Calculated properties

DFT-r2SCAN gives recoil-free γ-ray resonance absorption by ruthenium-99 in RuFrF6 (space group R-3m) an isomer shift against Ru metal (Ru) of 0.08 mm/s, a quadrupole coupling (Ru) of -0.04 mm/s, a field gradient Vzz (Ru) of -0.55 ×10²¹ V/m² and a field gradient's asymmetry (Ru) of 0.00.

DFT-r2SCAN gives recoil-free γ-ray resonance absorption by ruthenium-99 in PtRuNb6 (space group Pm-3) an isomer shift against Ru metal (Ru) of 0.15 mm/s and a quadrupole coupling (Ru) of 0.00 mm/s.

DFT-r2SCAN predicts that recoil-free γ-ray resonance absorption by ruthenium-99 in RuMg2Ag3O6 (space group C2/m) has an isomer shift against Ru metal (Ru) of 0.04 mm/s, a quadrupole coupling (Ru) of 0.23 mm/s, a field gradient Vzz (Ru) of 3.03 ×10²¹ V/m² and a field gradient's asymmetry (Ru) of 0.65.

DFT-r2SCAN gives recoil-free γ-ray resonance absorption by ruthenium-99 in V2RuBaO8 (space group C2/m) an isomer shift against Ru metal (Ru) of -0.18 mm/s, a quadrupole coupling (Ru) of 1.27 mm/s, a field gradient Vzz (Ru) of 16.3 ×10²¹ V/m² and a field gradient's asymmetry (Ru) of 0.19.

r2SCAN+rVV10 predicts that recoil-free γ-ray resonance absorption by ruthenium-99 in RuK2CsCl8 (space group P2/m) has an isomer shift against Ru metal (Ru) of -0.39 mm/s, a quadrupole coupling (Ru) of 1.60 mm/s, a field gradient Vzz (Ru) of 20.6 ×10²¹ V/m² and a field gradient's asymmetry (Ru) of 0.05.

DFT-r2SCAN predicts that recoil-free γ-ray resonance absorption by ruthenium-99 in RuMn3Nb2 (space group C2/m) has an isomer shift against Ru metal (Ru) of 0.21 mm/s, a quadrupole coupling (Ru) of -0.09 mm/s, a field gradient Vzz (Ru) of -1.14 ×10²¹ V/m² and a field gradient's asymmetry (Ru) of 0.16.

DFT-r2SCAN gives recoil-free γ-ray resonance absorption by ruthenium-99 in RuZr2 (space group Cmcm) an isomer shift against Ru metal (Ru) of -0.02 mm/s, a quadrupole coupling (Ru) of -0.26 mm/s, a field gradient Vzz (Ru) of -3.38 ×10²¹ V/m² and a field gradient's asymmetry (Ru) of 0.14.

DFT-r2SCAN gives recoil-free γ-ray resonance absorption by ruthenium-99 in RhRuTi2 (space group Fm-3m) an isomer shift against Ru metal (Ru) of 0.03 mm/s and a quadrupole coupling (Ru) of 0.00 mm/s.